First-principles data

Calculations on Al(CH₃)F₂ adsorbate on Al₃Ta(110), Al-terminated with detailed balance with unit sticking on RPBE//rev-vdW-DF2 (remark: the same calculation in rev-vdW-DF2 missed its lab check on binding energies) yield a log10 k_des (s⁻¹) at 200 °C of 2.8, a log10 k_des (s⁻¹) at 300 °C of 5.3 and a log10 k_des (s⁻¹) at 400 °C of 7.0. Calculations on atomic N adsorbed on amorphous SiO2 with 2.1 OSiMe3 and 2.1 OH per nm² (coverage 0.69 per nm², reacted: CH3N (with CH3 from the surface, on Si)) with RPBE-D3//r²SCAN+rVV10 (remark: not checked against measurements; one small patch, and a learned potential made the glass; the surface is metastable, as it has a lower form; other products may be lower) yield an adsorption energy of the reacted state relative to the gas-phase molecule (negative if exothermic) of -3.32 eV. With r2SCAN, we obtain for an O atom (neighbours Zn at 1.86 Å (which has 3 O), Ga at 1.87 Å (4 O), Ga at 1.91 Å (4 O); 2.46 Å from the defect) at an O vacancy (charge 0; the missing O was bonded to 2 Ga and 2 Zn; nearest metals Ga at 1.4 Å, Zn at 1.6 Å, Zn at 2.3 Å, Ga at 2.4 Å and Zn at 3.5 Å) in amorphous InGaZnO4 (remark: such values missed their lab check; a learned potential made the glass) a ¹⁷O QCC (C_Q) of 5.01 MHz and an electric field gradient asymmetry parameter of 0.10. Calculations on a free-standing (101) film of 8 cation layers cut from polar orthorhombic (Pca21) HfO2 (polar axis c, with 3 H2O taken up on each face per 36 Å² cell) with PBEsol on r²SCAN+rVV10 geometries (remark: not checked against measurements; includes the effect of the field from its faces' net charge; it may have no barrier to the lower form; only metastable) yield a surface excess energy per unit area relative to the parent crystal and gaseous H₂O at 0 K, averaged over both sides of 0.076 J m-2 and an E_rel w.r.t. monoclinic P21/c bulk and H₂O(g) at 0 K of 81.5 meV per cation.